Computed values

When Mo substituting for one Ti atom 4.6 Å beneath the Si/Ti-terminated (131) surface of C54 TiSi₂ (indices refer to a cell with a < b < c) is calculated with r2SCAN+rVV10 on rescaled rev-vdW-DF2 geometries (remark: the same calculation in rev-vdW-DF2 missed its lab check on pure metals), the substitution energy of Mo for Ti relative to bulk Mo and bulk Ti is 0.18 eV. When a Ge dopant on an In site in InAl₃As₄ in P-43m (alloy with ordered site occupancies) is calculated with HSE06 (remark: not converged with the cell's size; a lower state may be missing; a charge may not be stable; this method missed its lab check on levels), the ZPL (h⁺ capture at q = 0) is 1.83 eV, the relaxation energy E_rel (hole capture, initial charge 0) is 0.18 eV, the average phonon energy ⟨ħω⟩ for hole trapping at a defect of charge 0 is 30 meV, the Huang–Rhys factor (lower bound) for hole capture in the 0 charge state is 6.0, the classical NMP hole-capture barrier (initial charge state 0) is 3.73 eV and the E_em (radiative h⁺ capture, initial charge 0) is 1.65 eV. We ran r2SCAN + one-dimensional multiphonon theory with HSE06 coupling on W in an interstitial position in monoclinic hafnium oxide (spin state with total moment 1 μB for defect charge +1 and 0 μB for defect charge 0) (remark: the spin is unsure; other routes probably dominate; such values missed their lab check badly, and real capture can be far faster) and found that its electron capture cross-section σ_n at room temperature via direct multiphonon emission, defect charge q = +1 before capture is 2.5e-14 cm². We ran r²SCAN on an O atom (bonded to 2 In and 2 Zn; to 2 In and 1 Zn without the defect; 3.65 Å from the defect) at an O vacancy with one H 3.7 Å away (charge -1; as H on metal; the missing O was bonded to 4 In; the metals nearest to the vacant site are Ga at 1.7 Å, In at 1.7 Å, In at 1.8 Å, In at 3.2 Å and Zn at 3.6 Å) in amorphous InGaZnO_x (In/Ga/Zn molar ratio 4/1/1) (remark: not checked against measurements; a learned potential made the glass; it may ionize in a larger cell; metals trap two of the electrons, and in HSE06 such forms are almost never as stable as charge +1; without the cell's charged background, about 0.2 eV higher per unit of positive charge; with the core hole its sign may differ) and found that its initial-state O 1s binding energy relative to the average for oxygen in the defect-free film is -0.01 eV and its initial-state O 1s core-level binding energy shift relative to the same atom in the defect-free structure is 0.31 eV. We ran transition-state theory on rev-vdW-DF2//r2SCAN+rVV10 on the reaction AlCH3(g) + H* → AlH(CH3)* (insertion in a surface bond) at a surface N atom on H-terminated InN(000-1) (three out of four top-layer atoms carry H, 1.30 nm² simulation cell) (remark: not checked against measurements) and found that its log10(k/s⁻¹) from the adsorbed state at 400 °C is 0.4, its log10(k/s⁻¹) from the adsorbed state at 550 °C is 2.5 and its log10(k/s⁻¹) from the adsorbed state at 700 °C is 4.1. When an O atom (bonded to 1 Ga and 2 Zn at 1.85 to 1.93 Å) in amorphous Ga-Zn mixed oxide with a molar Ga-to-Zn ratio of 1:2 (quenched, defect-free, sample ID 7) is calculated with r²SCAN (remark: such values missed their lab check; a learned potential made the glass), the C_Q(¹⁷O) is 4.81 MHz and the EFG tensor asymmetry is 0.54. We ran r²SCAN on near-interfacial O_i defect in an a-Al₂O₃/a-SiO₂ stack (distance to interface 2 = 0.9 Å, in a-Al₂O₃, CN(Al) = 4 at q = +2, CN(Al) = 4 at q = -2) (remark: one site in one model; shallow levels aren't counted; a charge that is stable in HSE06 wasn't tried in r2SCAN; the defect moves or rebonds away from this site) and found that its equilibrium charge state for E_F = E_VBM of a-Al₂O₃ is 0.00 e and its stable charge state with the Fermi level at the conduction band minimum of a-Al₂O₃ is -2 e. We ran r²SCAN on an O atom (bonded to 1 In and 3 Zn; to 1 In and 4 Zn without the defect; 3.80 Å from the defect) at an O vacancy with one H 4.1 Å away (charge -1; as H on metal; the missing O was bonded to 1 In and 3 Zn; the metals nearest to the vacant site are In at 1.4 Å, Zn at 1.8 Å, Zn at 2.1 Å, Zn at 2.7 Å and Zn at 3.3 Å) in amorphous In-Zn mixed oxide with a molar In-to-Zn ratio of 1:3 (remark: such values missed their lab check; a learned potential made the glass; it may ionize in a larger cell; metals trap two of the electrons, and in HSE06 such forms are almost never as stable as charge +1) and found that its C_Q(¹⁷O) is 2.39 MHz and its EFG tensor asymmetry is 0.83.